DFT results

Task: estimate the r2SCAN+rVV10 result for MgCl2 (space group Im-3m).
Answer: ΔEf -1.8 eV atom⁻¹
In the lab, MgCl2 (chloromagnesite, R-3m) shows a formation enthalpy of -153.28 kcal/mol.

Q: What does DFT-r2SCAN give for the Li-Pt-Sn compound Li6Pt2Sn (space group R-3m)?
A: The ΔEf is -0.5 eV atom⁻¹.

Task: estimate the DFT-r2SCAN result for the nickel tin antimonide Ni6SnSb (space group Pmm2).
Answer: ΔEf -0.1 eV atom⁻¹

Q: What does r2SCAN0 give for Sr23ScHf4O32 (space group Cmmm)?
A: The ΔEf is -3.2 eV atom⁻¹.

Task: estimate the DFT-r2SCAN result for C2 O1 Zr4 (space group C2/m).
Answer: ΔEf -1.5 eV atom⁻¹

Q: What does DFT-r2SCAN give for Cd3 Ge1 K2 P4 (space group Cm)?
A: The ΔEf is -0.3 eV atom⁻¹.

Q: What does r2SCAN+U give for layered LiFeO2 (space group R-3m)?
A: The ΔEf is -1.9 eV atom⁻¹.
Measurements on LiFeO2 (cubic, Fm-3m) find a formation enthalpy of -769 kJ/mol (298 K).

Q: What does DFT-r2SCAN give for the iridium silicide Ir3Si2 (space group P-3m1)?
A: The ΔEf is -0.7 eV atom⁻¹.

Q: What does DFT-PBEsol give for the Hf-Fe-Ga compound Hf6FeGa2 (space group P-62m)?
A: The ΔEf is -0.4 eV atom⁻¹.

Task: estimate the DFT-r2SCAN result for the chromium platinum carbide Cr9Pt18C (space group I4/mmm) (non-spin-polarized).
Answer: ΔEf -0.1 eV atom⁻¹

Q: What does r2SCAN+rVV10 give for the barium indium phosphide BaIn2P2 (space group P21/m)?
A: The ΔEf is -0.8 eV atom⁻¹.

Q: What does DFT-r2SCAN give for the lithium fluoride Li4F3 (space group P4/mmm)?
A: The ΔEf is -2.6 eV atom⁻¹.